[PBE] tetragonal CoNiCu [I4mm], (100) surface plane, film thickness 4.9 Å (remark: doubtful: it includes the strain energy of another functional's geometry): γ_surf = 2.4 J/m2
[LDA] monoclinic WMoC [P21/c], (001) surface plane, film thickness 9.1 Å (remark: doubtful: it includes the strain energy of another functional's geometry): γ_surf = 3.7 J/m2
[MACE-MPA-0 (machine-learned potential)] hcp Al [P63/mmc], (10-10) surface plane, film thickness 9.8 Å: γ_surf = 0.8 J/m2; vs experiment: Al (fcc, Fm-3m): mean surface energy 1.1 J/m²
[PBE+D3(BJ)] argutite (GeO2), (100) surface plane, film thickness 17.7 Å (remark: doubtful: it includes the strain energy of another functional's geometry): γ_surf = 1.1 J/m2
[PBE] hexagonal K3P [P63/mmc], (0001) surface plane, film thickness 5.1 Å: γ_surf = 0.2 J/m2
[RPBE] monoclinic PbZnS2 [Cm], (010) surface plane, film thickness 7.6 Å (remark: doubtful: it includes the strain energy of another functional's geometry): γ_surf = -0.2 J/m2
[PET-OMat-S (machine-learned potential)] monoclinic MnFeGe2 [P21], (001) surface plane, film thickness 14.1 Å: γ_surf = 1.4 J/m2
[PBE] B2 HfRu [Pm-3m], (110) surface plane, film thickness 13.8 Å: γ_surf = 2.3 J/m2
[PBE+D3] orthorhombic ordered In0.2Ga0.4Al0.4P [Imm2], (100) surface plane, film thickness 7.8 Å (remark: doubtful: it includes the strain energy of another functional's geometry): γ_surf = 1.0 J/m2
[PBE] delafossite PdCoO2, (11-20) surface plane, film thickness 5.7 Å: γ_surf = 1.4 J/m2
[SevenNet-l3i5+D3(BJ) (machine-learned potential)] rhombohedral InGaZnO4 [R3m], (11-20) surface plane, film thickness 5.0 Å: γ_surf = 1.3 J/m2
[PET-OMat-S (machine-learned potential)] GaAlSb2 [R3m], (11-20) surface, 4.3 Å film: γ_surf = 0.4 J/m2